Calculated properties

Compound	Space group	System	Theory	Remark	Result
InZn2	I4/mmm	-	r²SCAN	-	out-of-plane (c-axis) ρλ product 7.060 10⁻¹⁶ Ω m²
AlLaO8Ta2	Imm2, orthorhombic	-	MS1	-	volume 13.2 Å^3/atom
CaN2Zr	R-3m, rhombohedral	(0001)-plane biaxial strain: +0.5%	r²SCAN	-	lattice parameter along the a axis 3.330 Å; c-axis length 16.79 Å; theoretical density 4.922 g/cm³; average nearest-neighbor distance 2.324 Å; shortest Ca nearest-neighbour distance 2.501 Å; longest Ca–neighbour distance in the first coordination sphere 2.501 Å
ordered Ga0.75Al0.25P0.5As0.5	Pmm2, orthorhombic	-	HSE	doubtful: it includes the strain energy of another functional's geometry	E_f -0.53 eV/atom
Mo2Ta2C3	C2/m	-	optB86b-vdW	doubtful: it includes the strain energy of another functional's geometry	E_f -0.43 eV/atom
F3NSr3	Pm-3m, cubic	-	GGA-PBEsol	-	directionally averaged hole effective mass (harmonic mean) 0.518 m₀; shear modulus (VRH average) 41.95 GPa; aggregate Young's modulus Y (VRH) 103.5 GPa; stiffness matrix element C11 143.0 GPa; stiffness matrix element C12 25.70 GPa
Ag2BaSe4Si	I222, orthorhombic	-	HSE	-	directionally averaged hole effective mass (harmonic mean) 0.377 m₀
CGePb2	R3m, rhombohedral	-	r²SCAN	-	E_f 0.95 eV/atom
AsNO	I212121	-	GGA-PBEsol	-	volume 15.1 Å^3/atom
ordered Cd0.75Hg0.25Se	R3m, rhombohedral	constrained to the Cd3HgS4 lattice	DFT-LDA	doubtful: the gap is so narrow that the bands may be crossed or inverted	calculated bandgap energy 0.11 eV
F6LiNaPd	P312, trigonal	-	HSE	-	calculated smallest direct gap 4.466 eV
C2Hf3N	P-3m1, trigonal	-	SevenNet-0 (machine-learned potential)	-	lowest optical phonon frequency at Γ (imaginary shown as negative) 85.51 cm-1
Cl4Cs2InNa	P2/m, monoclinic	-	SevenNet-l3i5 (machine-learned potential)	-	E_f -1.64 eV/atom
GaO2SeY	P4mm, tetragonal	-	DFT-LDA	-	E_f -2.50 eV/atom
ReS4Sn	R3m, rhombohedral	-	DFT-LDA	-	density of states within about 0.2 eV of the Fermi energy 0.393 states/eV per atom
CaMgSbH	P4/nmm	-	GGA-PBEsol	without LO-TO splitting	highest optical phonon frequency at Γ 788 cm-1